With HSE, we obtain for substitutional Zn on an Hf site near the amorphous HfO<sub>2</sub>/amorphous InGaZn<sub>4</sub>O<sub>7</sub> interface (site in the amorphous HfO<sub>2</sub> film, 1.9 Å off interface 2, CN = 8 (O)) (remark: one site in one model; includes a wider rearrangement of the stack; involves a charge at which the stack's own anions bond to each other; not converged with the cell's size; a charge may be bound only by the small cell; this method missed its lab check) an effective Hubbard correlation energy U of the defect at charge -1 of -1.44 eV.
Calculations on the gas-phase oxidative addition of CH<sub>4</sub> to Ir(Me-amd)(CO) to give IrH(Me-amd)(CH<sub>3</sub>)(CO) (Me-amd: N,N'-dimethylacetamidinate) with ωB97X-D3(BJ) yield an entropy change at 298 K and 1 bar from the separated reactants to the singlet activated complex of step 2 of 2 of -145.2 J/(mol K) and a ΔZPVE (TS minus isolated reactants, singlet PES, step 2 of 2) of -1.2 kJ/mol.
With HSE06 ΔSCF on r2SCAN+rVV10 geometries, we obtain for a Br atom (in Br3Sn; bonded to Sn, and to Zn of the surface; one of 2 alike) of the adsorbed product of the step O-H* + SnBr4 → O-SnBr3* + HBr on hydroxyl-terminated wurtzite ZnO(0001) with bridging OH at a surface density of 5.6 nm⁻² (at a coverage of 0.92/nm²) (remark: not checked against measurements; the slab has an unscreened polarization field; the product may have lower forms) a Br 3d5/2 binding energy minus that of Br bonded to Sn in gaseous SnBr<sub>4</sub> of -4.09 eV.
With PBEsol ΔSCF on r2SCAN+rVV10 geometries, we obtain for an F atom (bonded to Si; one of 2 alike) of intact adsorbed SiF2 on bare NiSi(010), in the setting Pnma, whose b is the shortest axis (coverage 0.89 per nm²) (remark: not checked against measurements; the thin slab distorts; the surface is metastable, as it has a lower form; at best metastable, as a reacted form is lower) a F 1s binding energy shift relative to F bonded to Si in gas-phase SiF<sub>2</sub> (work function of the adsorbate-free surface added) of -2.88 eV.